First-principles data

At the MS-B86bl level, Ta4ZnC2P (space group P-6m2) shows a heat of formation of -0.56 eV atom⁻¹.
According to DFT (r2SCAN), BeHg3Te3S (space group R3m) has a heat of formation of -0.27 eV atom⁻¹.